monoclinic Pd₂Ni₆Ge₇Si [Pm], (001) in-plane biaxial strain of -1% by r2SCAN -> lattice parameter along the a axis 5.383 Å, b lattice parameter 3.414 Å, lattice parameter c 11.94 Å, crystal density 8.339 g cm⁻³, average nearest-neighbour interatomic distance 2.346 Å, minimum first-shell coordination distance d_min of Ni 2.230 Å
trigonal ordered Ga₀.₅Al₀.₅N [P3m1], biaxially strained by -2.4% in the (11-20) plane, cell otherwise fixed by PBE -> average nearest-neighbour interatomic distance 1.892 Å, minimum first-shell coordination distance d_min of Ga 1.916 Å, longest Ga bond length in the first coordination shell 1.949 Å
GeSi6C7 [R3m] by PBE -> computed band gap 1.71 eV
BaSrTi2O6 [P4/mmm], P4/mmm order with 33% unlike pairs by PET-OMat-S (machine-learned potential) -> relative energy E_rel (reference: Fm-3m ordering) -6.289 meV per atom
cubic trinickel silicide [Pm-3m] by PBEsol -> average band velocity magnitude at E_F 1.676 10⁵ m/s, Drude plasma energy ħω_p averaged over directions 1.835 eV, product of resistivity and electron mean free path, averaged over directions 24.49 10⁻¹⁶ Ω m²
tetragonal SrSnHf₂O₆ [P4/mmm] by SevenNet-l3i5 (machine-learned potential) (remark: without LO-TO splitting) -> highest Γ-point phonon frequency 729 cm⁻¹
TaSbO5 [I4mm], at 3 GPa by HSE06@PBE -> computed smallest valence-to-conduction band gap at the same k-point 3.864 eV
trigonal ZnPbPAs [P3m1] by LDA -> average volume per atom 23.7 Å^3/atom
monoclinic ordered Ge₀.₇₅Si₀.₂₅O₂ [C2/m], +2.25% uniaxial strain parallel to [100] by LDA -> computed smallest valence-to-conduction band gap at the same k-point 2.244 eV
monoclinic hafnium(IV) silicate [P2₁] by PBEsol -> conduction-band effective mass 0.66 m_e
K2RbBiCl6 [Fm-3m] by PW91 -> computed smallest valence-to-conduction band gap at the same k-point 3.987 eV
trigonal GaSc₂N₃ [P3m1] by PET-MAD-S 1.6 (machine-learned potential) -> average volume per atom 13.3 Å^3/atom